Simulation summary

When Ge-doped cubic SrTiO3 (Pm-3m) with 6.25% of the Ti sites substituted (1.0×10²¹ cm⁻³) (non-SOC calculation, ordered array of neutral impurities, host at its undoped r2SCAN lattice constants) is calculated with TASK on r²SCAN geometries (remark: the same calculation in HSE06 missed its lab check), the theoretical bandgap shift upon doping, measured between the host-like band edges is 0.021 eV.
We ran r²SCAN+rVV10//rev-vdW-DF2 on the reaction Ti(N(CH3)2)2Cl2* + H* → Ti(N(CH3)2)Cl2* + HN(CH3)2* on Si/Ti-terminated Ti5Si3(0001) (remark: the same calculation in rev-vdW-DF2 missed its lab check; run without spin, with rev-vdW-DF2's change with spin added; the program warned about an electronic state; the barrier may be far too high, as the path may not begin at the reactant's lowest pose) and found that its E_a relative to separately adsorbed reactants is 2.25 eV.
When vacancy-assisted manganese migration in Ti2AlN (P6_3/mmc, no. 194) (occupying the Al lattice site, associated with a missing Al atom) is calculated with optB86b-vdW on r²SCAN geometries, the local magnetic moment on Mn in the most stable configuration is 3.04 Bohr magnetons.
When gaseous ZnMe(CH2tBu) (name: methyl(neopentyl)zinc) is calculated with binary-encounter-Bethe (BEB) theory on Hartree-Fock orbitals with an ωB97M-V threshold (remark: this method missed its lab check), the peak electron-impact TICS is 19.2 Å².
We ran ωB97X-D3(BJ) on gaseous NiMe2(tmeda)⁺ (doublet, cation of: dimethyl(tetramethylethylenediamine)nickel) and found that its stockholder (Hirshfeld) charge on Ni is 0.28 e, its least positive Hirshfeld group charge among the methyl ligands is 0.00 e, its most positive Hirshfeld partial charge among the CH3 ligands is 0.02 e, its Hirshfeld charge on the tetramethylethylenediamine ligand is 0.70 e, its unpaired spin population on nickel from Hirshfeld analysis is 0.98 and its minimum Hirshfeld spin population on a single methyl ligand is -0.07.
When a Ga_{Zr} center in monoclinic ZrO2 (P2_1/c, no. 14) (net spin moment: 2 μB for charge +1, 1 μB for charge 0, metastable defect configuration for charge 0) is calculated with DD-r²SCAN (remark: the same atoms are lower as another defect; from an extrapolated curve; such values missed their lab check), the ΔE_rel at q = +1, initial geometry q = 0 is 1.34 eV and the Huang–Rhys factor on the q = +1 potential energy surface, starting from the q = 0 structure is 40.
We ran HSE06 on the S_{N}-Ti_{Al} complex in w-AlN (most stable geometry for each charge state) (remark: not checked against measurements) and found that its defect relaxation volume for q = 0 is 17.2 Å3, its rate of change of formation energy with (001) in-plane biaxial tensile strain at charge 0 is -389 meV/% and its formation energy change per unit tensile strain under [100] uniaxial stress, defect charge 0 is -138 meV/%.
When tungsten substituted on the Cu sublattice at the symmetric (112)[1-10] tilt grain boundary in θ-CuAl2 (1.21 solutes per nm² of boundary) is calculated with r²SCAN (remark: not checked against measurements; may include another fault beside the boundary; a lower structure may exist), the segregation energy at the most favorable site relative to the corresponding bulk CuAl2 site, negative if segregating is -1.02 eV.
When an ordered monolayer of the sulfonic acid C4H10O3S (R-SO3H → RSO3* + ½ H2, R = butyl) on bare NiAl(110) (3.46 molecules per nm², 2 per cell) is calculated with rev-vdW-DF2 (remark: not checked against measurements), the energy change per molecule on reaction of the gas with the uncoated surface (negative if energy is released) is -2.13 eV, the ΔE_rxn per unit area (vs uncoated surface + gas, negative if exothermic) is -7.4 eV/nm² and the work function of the surface without the monolayer is 4.91 eV.
When N in bcc W (at the Σ3 (110) twist GB) (interstitial, 4.69 solute atoms/nm²) is calculated with r²SCAN, the closest N-W approach is 2.05 Å, the QTAIM (Bader) atomic charge of the N solute is -1.63 e and the change in grain boundary normal expansion with respect to the clean boundary is 0.19 Å.
When the sublimation 1/2 Hf2(C6H15NSi)2(NMe2)4(s) → HfC10H27N3Si(g) (C6H15NSi has SMILES CC(C)(C)[Si](C)(C)[N-2]) (molecular crystal, SG P21/c, 2 f.u./primitive cell) is calculated with rev-vdW-DF2 (remark: this method missed its lab check on differences between like compounds; this functional's sublimation energies depend on the pseudopotentials), the ΔH_subl at T = 298 K is 342.3 kJ/mol.
We ran r²SCAN+rVV10 on a wurtzite Al0.67Sc0.33N(0001) capacitor with short-circuited Mo(110) electrodes (8 cation planes thick, ordered alloy with zigzag chains of the rarer cation, bcc Mo strained to fit the film, abrupt single-domain model, with 1/3 H added for each outermost cation at its top interface, polarized toward the top interface) (remark: not checked against measurements) and found that its out-of-plane polarisation at the film centre normalised to the bulk value is 103 %.
When Mg/Hf co-substituted wurtzite GaN with cation-site fractions of 16.7% Mg and 16.7% Hf ((0001) epitaxial film, 0% biaxial strain, alloy modeled by one Ga32Mg8Hf8N48 SQS) is calculated with r²SCAN+rVV10 (remark: not checked against measurements), the longitudinal acoustic velocity along c (open circuit) is 6.56 km s⁻¹.
When gaseous SbH2(SH) (name: dihydrido(sulfanyl)antimony) is calculated with binary-encounter-Bethe (BEB) theory on Hartree-Fock orbitals with an ωB97M-V threshold (remark: not checked against measurements), the total electron ionization cross section at 10 eV is 0.151 Å² and the total electron ionization cross section at 12 eV is 1.01 Å².
We ran PBE0-D3(BJ)/SMD//B3LYP-D4 on neutral aqueous hydrolysis of Sn(OH)3–OSn(OH)3 (a cluster mimicking SnO2) at the Sn–O bond (hydrolysis pathway, in pure water, 3 extra water molecules treated explicitly) (remark: this method missed its lab check; the change with temperature is unreliable; the metal has fewer neighbors than in many solids, so may react far more easily than its film; the metal may hold too few waters; ωB97M-V's barriers on metals are below measured ones; forms with a further bridge, which can be much lower, were left out) and found that its log10 of the Eyring rate constant per bond (s⁻¹) in pure water at 80 °C is 6.2 and its log10 of the Eyring rate constant per bond (s⁻¹) in pure water at 160 °C is 7.3.
We ran r²SCAN+rVV10 on a polar o-phase (Pca21) Hf0.5Zr0.5O2 (010) film with 3 layers of metal ions and vacuum on both sides (adsorbate-free, polar along c, Hf and Zr ordered in alternate layers) (remark: not checked against measurements; it may have no barrier to the lower form; only metastable) and found that its absolute in-plane polar displacement of the cations with respect to the anions at mid-film is 0.231 Å and its magnitude of the cation off-centring relative to the anions, perpendicular to the surface, at the centre of the film is 0.016 Å.
When the Cd_{Ga}-V_{P} complex in 3C-GaP (charge +1, spin 1/2, about Cs symmetry, nucleus: Ga with 4 P at 2.36 to 2.39 Å, 3.68 Å from the atom with the most spin, mean of 2 alike, the lower in isotropic coupling's size of 2 such) is calculated with HSE06 (remark: this charge is never the stable one; the isotropic part lacks core polarization), the Fermi contact term for ⁶⁹Ga is 16.5 MHz and the axial hyperfine coupling constant b of ⁶⁹Ga (with A∥ = a + 2b) is 1.92 MHz.
We ran rev-vdW-DF2 on an ordered monolayer of the phosphonic acid C2H7O3P (R-PO(OH)2 → RPO3H* + ½ H2, R = ethyl) on clean Ir(111) (coverage 4.49 molecules nm⁻², 2 per surface cell) (remark: not checked against measurements; a thicker slab probably binds a little more strongly) and found that its energy change per molecule on reaction of the gas with the uncoated surface (negative if energy is released) is -1.37 eV and its ΔE_rxn per unit area (vs uncoated surface + gas, negative if exothermic) is -6.2 eV/nm².
When a near-interface V_O–F complex for HfO2/SiO2 on Si(001) (in amorphous SiO2, 0.1 Å from interface 1, where the upper (001) face of Si meets SiO2) is calculated with HSE06 (remark: one site in one model), the total spin magnetic moment (q = -1) is 0.00 Bohr magnetons, the nearest-neighbour distance of the F atom (F–Si), q = -1 is 1.729 Å and the IAO atomic charge of F for the defect in charge state -1 is -0.60 e.
When the scission by HF(aq) with H3PO4(aq) of the Si–N bond in the Si(NH2)3-NH2 cluster model of SiN_x (with 3 extra water molecules treated explicitly, 1 mol L⁻¹ preassembled etchant, via an associative pathway) is calculated with PBE0-D3(BJ)/SMD//B3LYP-D4 (remark: this method missed its lab check; another of the molecules may react from a side branch more easily; ωB97M-V's Si-N barriers are far below those from measured etch rates), the Δ‡G at 25 °C (greatest increase from the reactants or any preceding local minimum, counting those off the path) is 43.7 kJ/mol and the log10 of the Eyring rate constant per bond (s⁻¹) at 25 °C and 1 M preassociated etchant is 5.1.
When the transition state of the gas-phase protolysis Co(EtCp)2 + HCl → Co(EtCp)Cl + EtCpH (quartet path; EtCpH: 1-ethylcyclopentadiene) is calculated with ωB97X-D3(BJ), the r_H–C (forming bond) is 1.83 Å and the Mayer bond order of the incipient H···C bond is 0.12.
When vacancy-assisted lithium migration in TaN (P-62m, no. 189) (occupying the Ta lattice site, associated with a missing Ta atom) is calculated with optB86b-vdW on r²SCAN geometries (remark: not checked against measurements; a structure wasn't relaxed in its final electronic state; activation energies built on it missed their lab check), the barrier to migration parallel to the (001) plane is 4.06 eV, the upper bound on the migration barrier for three-dimensional diffusion is 4.52 eV and the maximum saddle-point energy of the dopant-moving jumps, with the lowest dopant–vacancy pair as zero is 1.28 eV.
When an ordered monolayer of the carboxylic acid C9H18O2 (R-COOH → RCOO* + H*, R = octyl, H* on a surface anion) on clean rutile TiO2 (110) surface (coverage 5.23 molecules nm⁻², 2 per surface cell) is calculated with r²SCAN+rVV10 on rev-vdW-DF2 geometries (remark: not checked against measurements; sensitive to the slab's thickness; not every molecule is bonded to the surface; protons moved, so the layer isn't quite the equation's product), the energy change per molecule on reaction of the gas with the uncoated surface (negative if energy is released) is -2.06 eV.
When the gas-phase dissociative electron attachment e⁻ + P(NH2)(OtBu)2 → P(NH2)(OtBu)⁻ + OtBu is calculated with r²SCAN-D4//ωB97X-D3(BJ) (remark: not checked against measurements), the thermodynamic threshold (T = 0 K) is 3.19 eV.
We ran r²SCAN on Si on Al's site next to interstitial H in rhombohedral LaAlO3 (R-3c) (charge 0, C1 symmetry, local vibrational mode: the 2nd highest of 3) (remark: may depend on the cell's size and k-points) and found that its KE(defect H)/KE(mode) is 0.95, its normalized kinetic energy distribution (KED) weight in the mode for a neighboring O atom 1.99 Å away from the defect's H is 0.03 and its polar angle θ of the displacement relative to c (defect H) is 68 deg.
We ran r²SCAN+rVV10 on the etch step (*N)3Si(NH2) + HF(g) + HF(g) → (*N)3SiF + HF(g) + NH3(g) (HF replacing NH2, with a second HF as the proton's relay) on β-Si3N4(10-10) with a mixed termination of 4.5 NH2 nm⁻² and 4.5 NH nm⁻² (1.32 nm² surface cell) (remark: this method missed its lab check on barriers; a higher saddle may lie on the way; the saddle covers only a later part of the step; the saddle covers only part of the step) and found that its E_act (adsorbed reactants → TS) is 1.06 eV, its barrier height relative to the separated reactants is -0.92 eV and its E_a,rev (from adsorbed products) is 1.05 eV.
We ran ωB97M-V/SMD//B3LYP-D4 on the second TS in the Ta-O bond-breaking reaction of the Ta2O5 model cluster TaO(OH)2-OTaO(OH)2 with HF2⁻(aq) (2 further explicit waters, etchant at 1 mol/L, a path on which the metal first binds the new group; at this point: Ta-F forms) and found that its Wiberg index of the scissile Ta–O bond to the leaving group is 0.69, its IAO charge on the central Ta atom is 1.96 e, its IAO charge on the leaving O is -0.81 e and its Wiberg bond index of the forming Ta–F bond is 0.04.
We ran r²SCAN molecular dynamics on a struck F lattice atom in AlF3 (α-AlF3, 2 Al neighbours, 176-atom supercell at 0 K, PKA direction ≈3° from [10-10], 49° from the closest bond direction, impact parameter 0.3 Å with the F atom 5.0 Å ahead) (remark: not checked against measurements) and found that its stored defect energy after relaxation (29.7 eV PKA) is 5.39 eV.
We ran LC-ωPBE-D3(BJ)/SMD//B3LYP-D4 on the cleavage of the Si–Ge bond by aqueous HF2⁻ in the Si(GeH3)(OH)2-GeH3 cluster model of SiGe (6 additional explicit H₂O, etchant at 1 mol L⁻¹, associative reaction path) (remark: this method missed its lab check) and found that its G_rel of the product complex (25 °C, reference: infinitely separated reactants) is -75.6 kJ/mol.
When a bilayer of ZrSSe (S-Zr-Se from the bottom) on ZrSSe (Se-Zr-S from the bottom) sliding from AcB CbA to AcB AcB stacking (site letters run upward through the stack, cations lowercase and anions uppercase) is calculated with rev-vdW-DF2 (remark: not checked against measurements; sensitive to the choice of valence shells), the interlayer binding energy (in AcB AcB stacking) is 18.98 meV/Å², the sliding barrier (out of AcB AcB stacking) is 30.64 meV per unit cell, the sliding barrier per area (out of AcB AcB stacking) is 2.567 meV/Å², the sliding barrier (out of AcB CbA stacking) is 2.40 meV per unit cell and the peak interlayer shear stress (out of AcB AcB stacking) is 453 MPa.
When an O atom (bonded to 1 Ga and 2 Zn; 3.53 Å from the defect) at an O vacancy holding one H (charge -1; as H on metal; the missing O was bonded to 2 Ga and 1 Zn; nearest metals Ga at 1.4 Å, Ga at 1.6 Å, Zn at 1.7 Å, Zn at 3.2 Å and Zn at 3.3 Å) in amorphous Ga-Zn oxide (Ga:Zn = 1:5) is calculated with r²SCAN (remark: not checked against measurements; a learned potential made the glass; it may ionize in a larger cell; metals trap two of the electrons, and in HSE06 such forms are almost never as stable as charge +1; without the cell's charged background, about 0.2 eV higher per unit of positive charge; with the core hole its sign may differ), the initial-state O 1s binding energy relative to the average for oxygen in the defect-free film is -0.21 eV and the O 1s binding energy shift in the initial-state approximation, relative to the same atom without the defect is -0.03 eV.
When one Se atom on suspended graphene containing a double vacancy with its 4 rim C atoms replaced by N is calculated with RPBE-D3(0) on r²SCAN+rVV10 geometries (remark: r2SCAN+rVV10 missed the one such barrier measured; the top is no saddle, but the path's highest minimum; partly strain, at r2SCAN+rVV10's lattice constant), the energy of the penetration transition state with respect to the isolated atom is -0.66 eV.